Calculated properties

crystal; space group; system; method; remark; result
a free-standing (110) film of 8 cation layers cut from polar orthorhombic (Pca21) ZrO2; -; polar axis c, 2×1 cell, bare; r2SCAN+rVV10; "the same calculation in HSE06 missed its lab check; the k-mesh can miss a band edge"; E_vac − E_VBM(bulk) averaged over both surfaces 6.11 eV
a single Nb adatom on one layer of pseudomorphic Nb on Mo(110); -; -; r2SCAN+rVV10; the added element's arrangement is assumed; "dTS(ad–Nb), shortest, lowest-barrier hop 2.56 Å; height h at the TS of the most favorable hop, above the top atom of the clean surface 2.06 Å; Bader charge at the saddle point for the most favorable hop -0.04 e; magnitude of the adatom's Hirshfeld spin moment at the transition state of the lowest-barrier hop 1.82 μB"
beta-trisilicon tetranitride; P6_3/m, #176; Si_N, lowest-energy configuration for each charge state; HSE06; not checked against measurements; "ΔEf (q = +1, EF = E_VBM) at a hydrostatic volume change ΔV/V0 = -1.5% 372 meV; ΔEf (q = +1, EF = E_VBM) at a hydrostatic volume change ΔV/V0 = +1.5% -369 meV; formation energy at -2% (001) biaxial strain relative to the unstrained crystal, charge state +1, Fermi level at the valence band maximum 1297 meV; formation energy at +2% (001) biaxial strain relative to the unstrained crystal, charge state +1, Fermi level at the valence band maximum -1364 meV; change in defect formation energy at -1% strain under uniaxial stress along [100] for charge state +1, most favorable orientation, Fermi level at the VBM 190 meV; change in defect formation energy at +1% strain under uniaxial stress along [100] for charge state +1, most favorable orientation, Fermi level at the VBM -196 meV"
isolated system of one neutral calcium atom and one neutral osmium atom; -; lowest state found, referenced to the free atoms; scalar-relativistic ωB97M-V; "not checked against measurements; lacks spin-orbit coupling, which matters here"; "pair interaction energy at an interatomic distance of 1.6 Å 6.601 eV; pair interaction energy at an interatomic distance of 1.8 Å 1.947 eV; pair interaction energy at an interatomic distance of 2 Å 0.313 eV; pair interaction energy at an interatomic distance of 2.2 Å -0.508 eV"
monoclinic hafnium(IV) oxide; -; Cr diffusing interstitially, path: the lowest for long-range travel along one line, charge +3; HSE06; not checked against measurements; activation energy for migration 2.54 eV
amorphous-phase AlOF; -; reaction Al* + 3 F* + Hhfac(g) → Al vacancy + AlF2(hfac)(g) + HF(g) at a top Al atom (originally bonded to 4 F and 2 O), on a reconstructed surface, cell area 1.39 nm²; RPBE//r2SCAN+rVV10; "r2SCAN+rVV10 missed its lab check on which materials etch; one site of one small amorphous model"; overall reaction energy, normalized per atom removed 2.39 eV
4H-carborundum; P6_3mc, #186; As_Si-V_Si complex, 4H polytype, charge -2, spin 1/2, on the quasi-cubic site of Si and the quasi-cubic site of Si, about C1 symmetry, nucleus: C with 3 Si at 1.83 to 1.84 Å, with the most spin; r2SCAN on HSE06 geometries; in a test radical the isotropic part was over 25% off the all-electron value; "¹³C isotropic hyperfine parameter a_iso 153 MHz; dipolar part of the ¹³C hyperfine interaction, (A∥ − A_iso)/2 58.4 MHz"
cristobalite-like GeSe2; I-42d; interstitial B, in the growth that favours it most, with chemical potentials relative to the elements of -0.11 eV for B; r2SCAN+rVV10 with HSE06 band edges; "a lower state may be missing; an unsure finite-size correction; not checked against measurements"; formation energy (charge +3, Fermi level at VBM) 0.47 eV
amorphous phase of Al2O3; -; one He atom, most stable location in one simulation box, center-to-nearest-atom distance in undisturbed glass: 2.52 Å, shortest contact: He···Al 2.58 Å; rev-vdW-DF2 on r2SCAN+rVV10 geometries; "not checked against measurements; a learned potential made the glass"; incorporation energy E_inc (free-gas reference, negative means bound) 0.13 eV
In substituting for one Ni atom 4.0 Å beneath the (111) surface of ferromagnetic Ni; -; -; BEEF-vdW on rescaled rev-vdW-DF2 geometries; the same calculation in rev-vdW-DF2 missed its lab check on pure metals; reaction energy for substituting In for Ni, consuming InH3(g) and releasing 3/2 H2(g) and ferromagnetic Ni(s) -1.62 eV
monoclinic ZrO2, space group P21/c, doped with calcium (3.12% of cation sites) and containing 1.56% compensating oxygen vacancies; -; epitaxially strained to the (111) plane of the polar phase at +2% biaxial strain, in its own lowest-energy orientation, single Zr31CaO63 SQS; r2SCAN+rVV10; not checked against measurements; "one third of the trace of the static dielectric tensor at fixed strain 21.0; static εzz at fixed strain, z along the film normal, the long axis at about 55° and the twofold axis at about 55° to z, and z within the obtuse angle 22.0; ε∞ (mean) 4.96; ε_min^S (static, smallest principal value) 18.1; intermediate principal value of the clamped static dielectric tensor 22.1; maximum principal value of the clamped static dielectric tensor (constant strain) 22.8"
unsupported (0001) nanosheet of 6 cation layers taken from the wurtzite polymorph of AlN (P6_3mc); -; 2 each of F⁻ and H⁺ adsorbed on the positive and negative surfaces, respectively, per 2×2 cell of 33 Å²; PBEsol on r2SCAN+rVV10 geometries; "not checked against measurements; includes the effect of the field from its faces' net charge"; "surface excess energy per unit area relative to the parent crystal and gaseous HF at 0 K, averaged over both sides 0.826 J m-2; relative energy (bulk P63mc wurtzite plus free HF at 0 K set to zero) 143.2 meV per cation; reaction energy relative to the bare film per pair of charges added to the surfaces, with uptake of HF (negative if favorable) -5.794 eV"
rutile TiO2; -; (100) film strained 50% of the way to the lattice of RuO2, space group Pnn2, the ideal rutile cell's axes, single domain at 0 K and fixed strain; LDA; "the same calculation in r2SCAN+rVV10 missed its lab check; functionals disagree on how polar it is; the cell is polar, so this may be a frozen ferroelectric's response; undoped rutile TiO2 comes out much too soft"; "effective out-of-plane k value over ±1 MV/cm 258; induced out-of-plane polarisation at a field of 1 MV/cm 22.77 μC/cm²; volumetric energy storage density (ESD) at 1 MV/cm applied across the film thickness 9.89 J/cm³"
the aqueous oxidation of the Si-Si bond of Si(SiH3)(OH)2-SiH3 (a cluster model of silicon) by HO2⁻; -; 3 further explicit waters, etchant at 1 mol/L, multistep oxidation; ωB97M-V/SMD//B3LYP-D4; this method missed its lab check; "electronic energy of the pre-reaction complex with respect to the separated reactants -77.1 kJ/mol; electronic energy change from the separated reactants to the first transition state (forming the Si-O bond) -55.0 kJ/mol; electronic energy ΔE of the addition intermediate referenced to the free reactants -70.7 kJ/mol; electronic energy of the second transition state relative to the separated reactants (Si-O forms, Si-Si breaks, O-O breaks and 3 H transfers) -58.9 kJ/mol; electronic energy of the product complex relative to the isolated reactants -623.4 kJ/mol"
C at the Σ11 (113)[1-10] symmetric tilt grain boundary in fcc Cu; -; substituting on the most open Cu site, one solute atom per 0.85 nm²; r2SCAN; "this method missed its lab check; the solute relaxes over 1 Å off that site"; segregation energy relative to an interstitial site in bulk Cu (negative = favorable segregation) 0.49 eV
Hf0.5Zr0.5O2:Sc (Pca2₁, 6.25% cation-site substitution, 1.56% of O sites vacant for charge balance); -; ε_biax = 0%, (001) film, one Hf15Zr15Sc2O63 SQS, monodomain, axes: 1 long, 3 along P (P = 0 in fluorite); PBEsol; not checked against measurements; "elastic constant C11 366 GPa; elastic constant C22 377 GPa; elastic constant C33 376 GPa; elastic constant C23 128 GPa; elastic constant C13 115 GPa; elastic constant C12 147 GPa"